compound	symmetry	method	CIE 1976 lightness	redness (a*)	b*	C* (CIELAB color)
monoclinic La4RuCu	C2/c	r2SCAN meta-GGA	81	0.00	2	2
orthorhombic Ca2PdGa5	Cmcm	r2SCAN meta-GGA	83	-1	2	2
MgAgAu2	I4/mmm	r2SCAN meta-GGA	90	-2	1	2
BaSrMg2In2	P-3m1	r2SCAN meta-GGA	75	5	0.00	5
tetragonal Nb2IrB2	P4/mbm	r2SCAN meta-GGA	76	0.00	1	1
orthorhombic TaRu6Ga5	Cmmm	r2SCAN meta-GGA	71	-4	-4	6
rhombohedral Sc2Cu3Ga	R-3m	r2SCAN meta-GGA	78	-1	12	12
monoclinic Ti4C2ON	P2/m	r2SCAN meta-GGA	64	11	4	12
tetragonal Ta2MoB2	P4/mbm	r2SCAN meta-GGA	77	4	0.00	4
tetragonal ZnGa5Bi	P4/mmm	r2SCAN meta-GGA	95	0.00	2	2
orthorhombic ZrNbSi2	Pmc21	r2SCAN meta-GGA	76	0.00	4	4
Ni4GaAl3	R3	r2SCAN meta-GGA	76	-5	-4	6